Simulation summary

HfS [P63/mmc], on the lattice of TiS | HSE | density of states within about 0.2 eV of the Fermi level 0.286 states/eV per atom | mean Fermi velocity 5.177 10⁵ m/s
rhombohedral Mo2O3 [R-3c] | r²SCAN | density of states within about 0.2 eV of the Fermi level 0.139 states/eV per atom
tetragonal Ta2VW3 [P4/mmm], keeping the TiTa2W3 lattice | HSE | density of states within about 0.2 eV of the Fermi level 0.675 states/eV per atom
tetragonal AgCo2Hf [P4/mmm], keeping the HfCo2Cu lattice | BLYP | density of states within about 0.2 eV of the Fermi level 0.809 states/eV per atom | mean Fermi velocity 2.124 10⁵ m/s | spin polarisation near the Fermi level -80.52 % | largest spin moment on one atom 0.473 μB
Ta7Mo [Cmmm], -1.6% biaxial strain in the (010) plane | TPSS | density of states within about 0.2 eV of the Fermi level 1.177 states/eV per atom
TiNbIn [I4mm] | r2SCAN+SOC | density of states within about 0.2 eV of the Fermi level 1.118 states/eV per atom | mean Fermi velocity 2.482 10⁵ m/s
AuAgZn2 [Fm-3m], on the lattice of ScAgZn2 | optB88-vdW | density of states within about 0.2 eV of the Fermi level 0.244 states/eV per atom | mean Fermi velocity 14.35 10⁵ m/s
PdAuIn2 [P-3m1] | GGA-PBEsol | density of states within about 0.2 eV of the Fermi level 0.406 states/eV per atom | mean Fermi velocity 9.435 10⁵ m/s | shear modulus (Hill average) 15.50 GPa | Young's modulus (Hill average) 44.21 GPa | elastic constant C11 104.7 GPa | elastic constant C12 99.66 GPa